Simulation summary

Mg1 Mo1 O4 Sc1 in Imma by r²SCAN+U shifted to the HSE06 gap → long-wavelength refractive index 2.09, ε∞ 4.35, n at 589 nm 2.16, double refraction at long wavelengths 0.059, Δn(589 nm) 0.086, Abbe number (νd) 18
Ba3 Mo2 O9 Sc1 in Cm by r²SCAN+U shifted to the HSE06 gap → long-wavelength refractive index 2.51, ε∞ 6.32, n at 589 nm 1.45, double refraction at long wavelengths 0.096, Δn(589 nm) 0.755, direct absorption edge (α = 1 μm⁻¹) 1.71 eV
Br4 Gd1 H2 Y1 in P-6m2 by r²SCAN+rVV10 shifted to the HSE06 gap → long-wavelength refractive index 2.03, ε∞ 4.10, n at 589 nm 2.07, double refraction at long wavelengths 0.064, Δn(589 nm) 0.074, Abbe number (νd) 31
C12H30O24Sm2 in P-1 by r²SCAN+rVV10 shifted to the HSE06 gap → long-wavelength refractive index 1.59, ε∞ 2.54, n at 589 nm 1.61, double refraction at long wavelengths 0.140, Δn(589 nm) 0.160, Abbe number (νd) 38
C6H5N5 in Cc by r²SCAN+rVV10 shifted to the HSE06 gap → long-wavelength refractive index 1.88, ε∞ 3.55, n at 589 nm 1.96, double refraction at long wavelengths 0.546, Δn(589 nm) 0.626, Abbe number (νd) 15
ZnV2O6 in C2/c by r²SCAN shifted to the HSE06 gap → long-wavelength refractive index 2.44, ε∞ 5.97, n at 589 nm 2.58, double refraction at long wavelengths 0.321, Δn(589 nm) 0.385, Abbe number (νd) 14
As3 Ge2 Si1 in C2/m by r²SCAN+rVV10 shifted to the HSE06 gap → long-wavelength refractive index 3.44, ε∞ 11.9, n at 589 nm 4.01, double refraction at long wavelengths 0.074, Δn(589 nm) 0.253, direct absorption edge (α = 1 μm⁻¹) 1.54 eV
Ce2 Cu1 La1 N4 in Cmcm by r²SCAN shifted to the HSE06 gap → long-wavelength refractive index 3.17, ε∞ 10.1, n at 589 nm 4.09, double refraction at long wavelengths 0.051, Δn(589 nm) 0.159, direct absorption edge (α = 1 μm⁻¹) 1.88 eV
Br2 Cl1 O1 Ta1 in C2/m by r²SCAN+rVV10 shifted to the HSE06 gap → long-wavelength refractive index 2.15, ε∞ 4.64, n at 589 nm 2.27, double refraction at long wavelengths 0.152, Δn(589 nm) 0.188, Abbe number (νd) 13
SrSbF7 in P-1 by r²SCAN shifted to the HSE06 gap → long-wavelength refractive index 1.45, ε∞ 2.09, n at 589 nm 1.45, double refraction at long wavelengths 0.016, Δn(589 nm) 0.017, Abbe number (νd) 89
cesium metatitanate in Cmcm by r²SCAN shifted to the HSE06 gap → long-wavelength refractive index 1.75, ε∞ 3.05, n at 589 nm 1.78, double refraction at long wavelengths 0.081, Δn(589 nm) 0.087, Abbe number (νd) 38
I6 K1 Pr1 Tl2 in R3 by r²SCAN+rVV10 shifted to the HSE06 gap → long-wavelength refractive index 2.05, ε∞ 4.18, n at 589 nm 2.15, double refraction at long wavelengths 0.038, Δn(589 nm) 0.049, Abbe number (νd) 14
Cs2PtTeSe in Imm2 by r²SCAN+rVV10 shifted to the HSE06 gap → long-wavelength refractive index 2.45, ε∞ 6.02, n at 589 nm 2.72, double refraction at long wavelengths 0.631, Δn(589 nm) 0.943, direct absorption edge (α = 1 μm⁻¹) 2.53 eV
Cd4 S1 Te3 in Pmm2 by r²SCAN+rVV10 shifted to the HSE06 gap → long-wavelength refractive index 2.62, ε∞ 6.87, n at 589 nm 2.86, double refraction at long wavelengths 0.015, Δn(589 nm) 0.088, direct absorption edge (α = 1 μm⁻¹) 1.51 eV
TlMnAsI6 in P312 by r²SCAN+U+rVV10 shifted to the HSE06 gap → long-wavelength refractive index 2.54, ε∞ 6.47, n at 589 nm 2.88, double refraction at long wavelengths 0.024, Δn(589 nm) 0.052, direct absorption edge (α = 1 μm⁻¹) 2.57 eV
ZnNpF6·3H2O in C2/c by r²SCAN shifted to the HSE06 gap → long-wavelength refractive index 1.54, ε∞ 2.36, n at 589 nm 1.55, double refraction at long wavelengths 0.038, Δn(589 nm) 0.040, Abbe number (νd) 67